Computed values

## Co (110) surface (Fm-3m), 13.7 Å film
DFT-PBE results
magnetic moment: 1.74 μB/atom

## Hg2SeTe (11-20) surface (P3m1), 6.6 Å film
DFT (LDA) results
conduction band minimum below the vacuum level: 4.48 eV

## NbRe3S4Te4 (R3m), neutral vacant Te site (next to 3 Re), 24-atom cell
DFT-PBEsol results
average outward relaxation of the first-neighbor shell around the defect: 0.010 angstrom
largest atomic shift in the host crystal: 0.065 angstrom

## Al8C3Si3 (P1), neutral Si interstitial, 28-atom cell, from the pure elements
rev-vdW-DF2 results
remark: doubtful: it includes the strain energy of another functional's geometry
defect formation energy: 0.81 eV

## MgSiN2 (P3m1), (11-20) surface, 9.3 Å film
PBEsol+D3 results
conduction band minimum below the vacuum level: 3.06 eV

## luzonite-type Ga3InN4
SevenNet-l3i5+D3(BJ) (machine-learned potential) results
VRH shear modulus G: 76.44 GPa
Young's modulus (Voigt–Reuss–Hill average): 198.6 GPa
mixing energy relative to InN and GaN in the F-43m structure: 41.55 meV atom⁻¹
isotropic Poisson ratio (VRH): 0.299
empirically predicted hardness H_V: 11.54 GPa
longitudinal wave velocity of the polycrystalline aggregate: 6.505 km/s

## GaSbTi (100) surface (Fdd2), 4.0 Å film
DFT-PBE results
E_surf: 0.97 J/m²

## B6P (0001) surface (R-3m), 7.9 Å film
DFT (LDA) results
E_surf: 3.18 J/m²

## HfTiSi4 (F222), (110) surface, 4.3 Å film
RPBE results
remark: doubtful: it includes the strain energy of another functional's geometry
E_surf: 1.77 J/m²

## Co2Cu (P2/m)
PET-OMat-S (machine-learned potential) results
incompressibility: 178 GPa

## Al2NP (P3m1)
PET-OMAD-S (machine-learned potential) results
atomic volume: 15.0 Å³ per atom

## 3R-Se2W
HSE06@PBE results
theoretical energy gap: 1.32 eV
observed: Se2W (2H, P63/mmc): band gap = 1.2 eV (bulk, indirect)